First-principles data

[r²SCAN] amorphous InGaZnO4 of low density (5.53 g/cm³), In atom (with a share of the trapped electrons; neighbours O at 2.16, 2.18, 2.18 and 2.34 Å; nearest metal Zn at 2.57 Å; 2.91 Å from the defect) at interstitial H (charge -1; as a hydroxyl; nearest metals Ga at 2.4 Å, Zn at 2.5 Å, Ga at 2.7 Å, In at 2.9 Å and Zn at 3.0 Å) (remark: such values missed their lab check, which had only other elements; a learned potential made the glass; metals trap two of the electrons, and in HSE06 such forms are almost never as stable as charge +1; includes a lasting rearrangement of the glass): ¹¹⁵In quadrupole coupling C_Q (eQV_zz/h) = -346 MHz, EFG tensor asymmetry = 0.28
[LAK on r2SCAN geometries] amorphous InGaZnO_x (In/Ga/Zn molar ratio 2/1/1), In atom (bonded to 5 O; 3.51 Å from the defect) at an O vacancy holding one H (charge -1; as H on metal; the missing O was bonded to 4 In; nearest metals In at 1.9 Å, In at 2.4 Å, In at 2.7 Å, In at 2.9 Å and In at 3.5 Å) (remark: such values missed their lab check, which had only other elements; a learned potential made the glass; it may ionize in a larger cell; metals trap two of the electrons, and in HSE06 such forms are almost never as stable as charge +1): ¹¹⁵In quadrupole coupling C_Q (eQV_zz/h) = 203 MHz